At the DFT (r2SCAN) level, a (110) slab of NbW3 (No. 225) (6.7 Å thick layer) shows a D(E) averaged from about 0.2 eV below to about 0.2 eV above E_F of 0.973 states/eV per atom.
According to DFT-LDA, Cs5CuSb2 (No. 166) has a calculated direct band gap of 0.906 eV.
According to DFT (r2SCAN), a neutral vacancy on the F sublattice (4-fold site) in FeAg3F7 (No. 65) (supercell of 33 atoms) (remark: not the ground state; doubtful: the average over energy may be far from the value at the Fermi level itself, and can even change the other way) has a D(E) averaged from about 0.4 eV below to about 0.4 eV above E_F of 0.348 states/eV per atom and a degree of spin polarisation around E_F of 40.95 %.
According to HISS, a neutral Sb vacancy in a sheet of GaAl3N3Sb (32-atom cell) (remark: doubtful) has a WF of 4.48 eV.
At the AM05 level, a (111) slab of YSn3 (t ≈ 11 Å, outermost Sn atoms replaced with Pb) shows a WF of 3.44 eV.
According to mBEEF, a neutral O vacancy (site 1 of 3) in Fe2P2O7 (C2/m) (33-atom cell) has a net spin magnetic moment per cell of 24 Bohr magnetons and a highest spin moment of any atom of 3.736 Bohr magnetons.
According to DFT (PBEsol), MgScRhPt (P-42m) has a ΔE_f of -0.91 eV atom⁻¹.
According to r²SCAN+D3(BJ), the (100) surface of Sr2HgAsSb (Cmc21) (4.6 Å film) has a conduction band minimum below the vacuum level of 3.04 eV.
According to hybrid DFT (HSE06), CaAg2Si2 (No. 69) has a cell volume per atom of 19.2 Å³/atom.
According to DFT (PBEsol), the (100) surface of Ga2Al3Sb5 (I-4m2) (6.5 Å film) (remark: doubtful) has a WF of 4.79 eV.
According to N12-SX, a (100) slab of Tl2TiO3 (No. 62) (18.9 Å thick layer) (remark: doubtful: the cells may differ in a second way, such as a distortion that only some of them made, so their differences needn't come from the stated change) has a calculated direct band gap of 3.195 eV.
According to DFT (r2SCAN), a (001) slab of V4CuTe8 (No. 216) (5.4 Å thick layer) has a WF of 5.01 eV.